| Compound | Space group | Functional | Energy separation to the next valence band of the same spin [eV] |
|---|---|---|---|
| La2MnAlS6 | P21/c | r2SCAN | 0.07 |